Simulation summary

rev-vdW-DF2 run on SnGe3Te4 (Pm) finished: avg. NN distance at the Te site (3 neighbors) = 2.863 angstrom
DFT (PBE) run on rhombohedral GaIn2BiO6 (#146) finished: formation energy from the elements = -1.46 eV/atom
RPBE run on monoclinic TaLaBa2O6 (#12), +2% (001) biaxial strain, out-of-plane dimension fixed finished: calculated electronic band gap = 3.63 eV
PET-OMAD-S (machine-learned potential) run on ZnPbPAs (I212121) finished: B_0 = 57 GPa
WC run on tetragonal WVN2 (#123) finished: density of states within about 0.2 eV of the Fermi energy = 0.719 states/eV per atom, average Fermi velocity = 4.185 10⁵ m/s, spin polarization ratio near the Fermi energy = 22.20 %, largest local magnetic moment (spin contribution) = 0.959 Bohr magnetons
r²SCAN+rVV10 run on trigonal MoSnS4 (#156) finished: atomic volume = 20.6 Å3/atom
DFT (PBEsol) run on rhombohedral Co3Fe3Si2 (#160), biaxially strained by -3% in the (0001) plane finished: atomic volume = 10.3 Å3/atom
LDA (VWN) run on Al2CS (P3m1) finished: harmonic mean of the directional hole effective masses = 0.539 m_e
SevenNet-l3i5 (machine-learned potential) run on trigonal PdNi2 (#164) finished: lowest optical-branch frequency at the BZ center (negative for an imaginary mode) = 83.71 cm^-1
DFT (PBE) run on rhombohedral ordered In0.5Ga0.5P0.5As0.5 (#160), biaxially strained by +0.75% in the (0001) plane finished: lowest optical-branch frequency at the BZ center (negative for an imaginary mode) = 55.70 cm^-1
DFT (PBEsol) run on trigonal Al2ScIn3N6 (#157) finished: calculated minimum vertical band gap = 1.292 eV
DFT (PBEsol) run on rhombohedral ordered MnTe0.75Se0.25 (#166), uniaxially strained by -0.75% along [0001] finished: magnetic moment = 0.00 μB/atom